formula, space group, system, theory, remark, result
NbWS3Se, C2/m, "sheet, 1 layer", PBE+D3(BJ), -, average nearest-neighbor distance 2.444 angstrom; z_max − z_min of the atomic positions 3.294 angstrom; length of lattice vector a 3.270 angstrom; unit-cell edge length b 5.668 angstrom
rock-salt zirconium nitride, -, "O_N, 1 in 16", DFT (LDA), doubtful: it includes the strain energy of another functional's geometry, substitutional energy -1.29 eV
MoTaSe4, Cm, -, PBE+D3(BJ), -, average DOS within approximately ±0.2 eV of the Fermi level 0.530 states/eV per atom
Ag8YCs, C2/m, -, DFT-PBE, doubtful, average DOS within approximately ±0.2 eV of the Fermi level 0.375 states/eV per atom